[r²SCAN] interstitial H at the Σ11 (113)[1-10] symmetric tilt grain boundary in fluorite CoSi2, 1.07 solutes per nm² of boundary (remark: not checked against measurements): segregation energy from the same sort of site in bulk CoSi2 (negative if bound) at the most stable site = -0.51 eV